DFT results

At the PET-OMAD-S (machine-learned potential) level, orthorhombic Cu2ZnTiS4 (copper zinc titanium sulfide) (Pmn2_1) shows a formation energy of -0.76 eV per atom.
At the r2SCAN meta-GGA level, neutral V_C (site 4 of 5) in monoclinic Si6C5Ge (Pm) (24-site supercell, all Δμ = 0 relative to the elemental phases) shows an E_form of 3.35 eV.
According to PBEsol+DMFT, monoclinic VCdI4 (vanadium cadmium iodide) (C2/m) has a largest persistent d-electron local moment in the paramagnet of 3.028 μ_B and a maximum equal-time d-shell moment of 3.122 μ_B.
According to r2SCAN+SOC, the (110) surface of TiSe (Pnma) (6.0 Å film) (remark: doubtful: it includes the strain energy of another functional's geometry) has a surface energy σ of 1.11 J/m².